Calculated properties

According to revPBE, half-Heusler TiNiSn has a formation energy per atom of -0.51 eV atom⁻¹.
At the MS2 level, cubanite (CuFe2S3) (space group Pnma) shows a formation energy per atom of -0.34 eV atom⁻¹.